DFT results

| crystal | space group | case | method | remark | result |
|---|---|---|---|---|---|
| methyl-terminated OSG (SiCOH) with Me/Si ≈ 0.33 (Si30C10O55H30 cell) | - | reaction Si-O + H2O → Si-OH + H-O of one molecule with one Si-O bond, a single typical 1.62 Å bond between the attacked Si (bound to 4 O) and the leaving O (bound to 2 Si, bond angle 132°) | PBE0-D3(BJ) on r²SCAN+rVV10 geometries | not checked against measurements; the glass is a bond-switching model | energy of the molecule beside the bond before it reacts (relative to the free gas and the empty glass) -0.43 eV |
| the reaction Ni(tmeda)Cl2* + AlH2* → Ni(tmeda)Cl* + AlH2Cl* on Al/Ni-terminated NiAl(110) | - | tmeda: tetramethylethylenediamine | harmonic transition-state theory on rev-vdW-DF2 | this method missed its lab check on barriers; the saddle is only one stage's, and another may be higher; DFT didn't follow the whole path | log10 of the forward rate constant in s⁻¹ (200 °C, per site at unit coverages) 10.4; log10 of the forward rate constant in s⁻¹ (300 °C, per site at unit coverages) 10.7; log10 of the forward rate constant in s⁻¹ (400 °C, per site at unit coverages) 11.0; log10 of the backward rate constant in s⁻¹ (300 °C, per site at unit coverages) -1.0 |
| RhLaAs | I4_1md, #109 | relaxed using the r2SCAN functional | r²SCAN + Boltzmann transport with a constant mean free path | not checked against measurements | transverse orbital magnetoresistance Δρ/ρ (averaged over three axes, with field times mean free path at 100 T nm) 1.4 %; transverse orbital magnetoresistance Δρ/ρ (averaged over three axes, with field times mean free path at 1000 T nm) 42 %; longitudinal orbital magnetoresistance Δρ/ρ (averaged over three axes, with field times mean free path at 100 T nm) 0.41 %; longitudinal orbital magnetoresistance Δρ/ρ (averaged over three axes, with field times mean free path at 1000 T nm) 11 % |
| Si dangling bond with mixed back-bonding (two O, one Si) near SiO2-covered Si(110) | - | 1.4 Å into the amorphous SiO2 from interface 1, total charge +1, reaction: Si-H → bare Si + H in a nearby bond | HISS + transition-state theory with a kT/h prefactor | one path at one site in one model; the same calculation in HSE06 missed its lab check | log10 of the zero-point-corrected reverse rate per second (at 125 °C) 5.7; log10 of the zero-point-corrected reverse rate per second (at 400 °C) 8.9 |
| gas-phase reaction Si(SiMe3)4 → Si(SiMe3)3 + SiMe3 | - | - | a collision-limit estimate on PBE0-D3(BJ) | not checked against measurements | log10 of an upper bound on the high-pressure rate constant in s⁻¹ (200 °C) -13.4; log10 of an upper bound on the high-pressure rate constant in s⁻¹ (300 °C) -7.3; log10 of an upper bound on the high-pressure rate constant in s⁻¹ (400 °C) -3.0 |
| Si3N4 in non-crystalline form | - | one N2 molecule, lowest-energy site in one cell, centered 2.43 Å from the nearest atom of the pristine glass, shortest contact N–Si 2.16 Å | rev-vdW-DF2 on r²SCAN+rVV10 geometries | not checked against measurements; a learned potential made the glass; for the intact gas, which may also react with the glass | solution energy (from the free gas, negative if bound) 1.29 eV |
| organosilicate glass (SiCOH) with 25% of its bridges as Si-CH2-Si (Si32C16O48H32 model) | - | reaction Si-O + HCl → Si-Cl + H-O of one molecule with one Si-O bond, scission of one 1.63 Å bond chosen for its low-lying transition state, with 3 O and 1 C around the attacked silicon and 2 Si subtending 130° at the leaving oxygen | r²SCAN+rVV10 | the glass is a bond-switching model; the attacked bond doesn't fully break | zero-point correction to the reaction energy (from the free gas and the empty glass) 0.14 eV |
| IGZO | P2/m, #10 | H(i)-Zn(Ga) associate, Ga and Zn ordered in rows, charge +1, spin 1/2, about C1 symmetry, nucleus: O with 2 Ga at 1.90 to 2.14 Å and 2 Zn at 1.98 to 2.02 Å, 2.62 Å from the atom with the most spin | r²SCAN on HSE06 geometries | - | quadrupole coupling eQVzz/h of ¹⁷O -2.22 MHz; net spin on the atom (in its Voronoi cell) 0.064 electrons |
| splitting of a free CH3CHF molecule into neutral CH3CH and F fragments | - | parent molecule: 1-fluoroethyl radical | CCSD(T)//ωB97X-D3(BJ) | not checked against measurements; a ground state's spin is unsure | bond dissociation energy at 0 K 5.16 eV |
| amorphous SiO2 surface with an OH density of 4.1 nm⁻² | - | reaction C6H4N3* + H2O → benzotriazole + OH* at a full inhibitor layer of benzotriazole (bound by benzotriazole + OH* → C6H4N3* + H2O; 2.1 per nm²), slab cell with a surface area of 1.45 nm² | optB88-vdW//r²SCAN+rVV10 | r2SCAN+rVV10 missed its lab check on layers' densities and losses; a higher saddle may lie on the way; one patch of a glass that a learned potential made; the slab has a lower form | activation barrier (from the adsorbed state) 0.73 eV; transition-state energy (relative to the separated reactants) 0.04 eV |
| m-zirconium dioxide | - | point defect As(O), charge 0, spin 1/2, on the O site with 3 Zr at a mean 2.09 Å, about C1 symmetry, nucleus: Zr with 6 O at 2.07 to 2.29 Å and 1 As at 2.53 Å, 2.53 Å from the atom with the most spin | r²SCAN on HSE06 geometries | this charge is never the stable one; the isotropic part is numerically unsure by about 3 MHz; the isotropic part lacks core polarization; in a test radical the isotropic part was over 25% off the all-electron value | isotropic ⁹¹Zr hyperfine coupling a -49.2 MHz |
| trimethylchlorosilane (TMCS) on a bare (110)-oriented RuO2 substrate | - | coverage 0.85 per nm², reacted: split into SiC3H9 (on O) and Cl (on Ru), 1 Si-Cl bond opened | r²SCAN+rVV10 | this method missed its lab check; the slab's magnetism is unchecked; the slab's magnetism is probably much exaggerated; other products may be lower | reactive adsorption energy from the gas (negative if exothermic) -2.54 eV |
| 4H-SiC | P63mc | Pt on Si's site, 4H polytype, hexagonal (h) Si site, charge -1, 3 unpaired electrons, no free-carrier scattering, 1e20 defects/cm³ | r²SCAN + T-matrix and Boltzmann transport | this method missed its lab check on dopants that give free carriers; the defect's scattering is probably a little low; leaves out scattering by the defect's spin or reorientation | mean phonon-defect scattering rate (2 THz) 8.8 ns⁻¹; mean phonon-defect scattering rate (3 THz) 1100 ns⁻¹; mean phonon-defect scattering rate (4 THz) 90 ns⁻¹; mean phonon-defect scattering rate (6 THz) 42 ns⁻¹; mean phonon-defect scattering rate (8 THz) 73 ns⁻¹; mean phonon-defect scattering rate (12 THz) 100 ns⁻¹ |
| K–Lu pair (neutral atoms, isolated) | - | in the lowest electronic state located | scalar-relativistic r²SCAN | - | energy of the next electron configuration found above the lowest (2.2 Å apart) 0.49 eV; energy of the next electron configuration found above the lowest (2.4 Å apart) 0.54 eV; energy of the next electron configuration found above the lowest (2.6 Å apart) 0.51 eV; energy of the next electron configuration found above the lowest (2.8 Å apart) 0.42 eV; energy of the next electron configuration found above the lowest (3 Å apart) 0.27 eV; energy of the next electron configuration found above the lowest (3.25 Å apart) 0.03 eV |
| amorphous HfO2 surface with an OH density of 6.7 nm⁻² | - | reaction Hf(NEtMe)4 → HfC12H32N4(H)* (in which the surface's O-H bond parts, with what it took from the surface in brackets; Hf(NEtMe)4 = tetrakis(ethylmethylamido)hafnium) at a full inhibitor layer of trimethoxy(propyl)silane (bound by Si(nPr)(OMe)3 + H* → SiC5H13O2* + CH4O; 2.5 per nm²), supercell area 1.19 nm², p_gas = 10 Pa | transition-state theory on rev-vdW-DF2//r²SCAN+rVV10 | not checked against measurements; an unconfirmed saddle; one patch of a glass that a learned potential made; with estimated vibrations | Arrhenius activation energy of the reaction from the adsorbed state (250 °C) 2.15 eV; log10 of the rate constant of the reaction from the adsorbed state in s⁻¹ (250 °C) -11.3; log10 of the forward rate per site in s⁻¹, ignoring the reverse reaction (250 °C) -22.2 |
| peroxide O-O dimer (self-trapped holes, defect charge +2) in amorphous Ga-Zn-O (1:5 Ga:Zn) | - | averaged over sites at the VBM, E_F = E_C, relative to the pristine film | DFT-r2SCAN | a learned potential made the glass; not checked against measurements, and a related check on crystals missed | formation energy (charge +2) 3.31 eV |